First-principles data

formula  symmetry  system  functional  result
orthorhombic YZrCu4  Pmmm, #47  -  r²SCAN  EFG tensor eigenvalue Vzz for Y 4.35 ×10²¹ V/m²; quadrupole asymmetry parameter for yttrium 0.14; EFG tensor eigenvalue Vzz for Zr -2.78 ×10²¹ V/m²; quadrupole asymmetry parameter for zirconium 0.10; absolute value of the nuclear quadrupole coupling constant of zirconium 11.8 MHz; max. NQR freq. (Zr) 3.54 MHz
rhombohedral CaRh4O8  R-3m, #166  -  r²SCAN  bare intraband plasma frequency ħω_p 1.49 eV; lowest principal unscreened plasma frequency 0.21 eV; lowest plasmon energy 8.59 eV; solar absorptance of an opaque sample 78 %; T_lum (film thickness 10 nm) 84 %; width of the hyperbolic frequency range 0.36 eV
Ag7Au5  C2/m  -  r²SCAN  ωp 7.55 eV; rms band velocity at the Fermi level 12.2 ×10⁵ m/s; resistivity–mean free path product (ρλ) 10.8 ×10⁻¹⁶ Ω m²; minimum unscreened plasma frequency 7.21 eV; highest plasma frequency ωp in any direction 7.83 eV; product of resistivity and electron mean free path along the most favourable axis 10.1 ×10⁻¹⁶ Ω m²
orthorhombic K2HgSn  Cmcm, #63  -  r²SCAN  distance to the convex hull 0.0 meV per atom; atomisation energy per atom 1.69 eV/atom; volumetric mass density 4.39 g/cm3; formation energy per atom including spin-orbit coupling -0.350 eV/atom
tetragonal LaRuIrP2  P4/nmm, #129  Mössbauer hyperfine parameters of 193Ir  r²SCAN  δ(Ir) relative to metallic Ir 0.58 mm/s
triclinic RbCuInBr6  P1, #1  -  r2SCAN+U+rVV10  mean atomic volume 32.2 Å^3/atom
Li3Cu4CrO8  C2/m  -  r2SCAN+U  formation energy -1.40 eV/atom
ScMgZn6  Amm2  -  r²SCAN  stiffness coefficient c11 163 GPa; stiffness coefficient c12 60.9 GPa; stiffness coefficient c13 38.9 GPa; stiffness coefficient c22 114 GPa; stiffness coefficient c23 54.9 GPa; stiffness coefficient c33 130 GPa
tetragonal PdAu4Zn5  P4/mmm, #123  -  r²SCAN  DOS at EF with SOC 0.27 per eV per atom
Hf4ZrFe5  P4/mmm  -  r²SCAN  nearest-neighbour Hf–Fe distance 2.72 Å; nearest-neighbour Zr–Fe distance 2.74 Å
orthorhombic ordered RbI0.25Br0.5Cl0.25  Imma, #74  -  r2SCAN+rVV10  avg. Bader charge (Rb) 0.84 e; avg. Bader charge (I) -0.80 e; avg. Bader charge (Br) -0.84 e; avg. Bader charge (Cl) -0.87 e
monoclinic Ni3Bi4  C2/m, #12  -  r²SCAN  formation energy 0.02 eV/atom
tetragonal Ba2Zn3In4Al  P-4m2, #115  -  r²SCAN  electron occupation of the 5p subshell per barium atom 6.0; band center ε_5p − EF of occupied Ba states -13.63 eV; electron occupation of the 3d subshell per zinc atom 10; band center ε_3d − EF of occupied Zn states -7.36 eV; electron occupation of the 5s subshell per indium atom 1.4; band center ε_5s − EF of occupied In states -5.45 eV
triclinic AgCoF3  P-1, #2  -  r2SCAN+U  K/G 7.60; longitudinal sound velocity 4.13 km s⁻¹; vt 1.38 km s⁻¹; average elastic wave velocity vm 1.57 km s⁻¹; TD 195 K; minimum lattice thermal conductivity κ_min 0.66 W/mK
tetragonal SrFeRuGe2  I-4m2, #119  -  r²SCAN  reflectance trough wavelength 610 nm; reflectivity at the dip 45 %
orthorhombic GaTi2V2S8  Imm2, #44  -  r²SCAN  maximum sphere-projected spin moment 1.74 μB; ΔE (lowest non-altermagnetic order minus lowest altermagnetic order) -141 meV per magnetic atom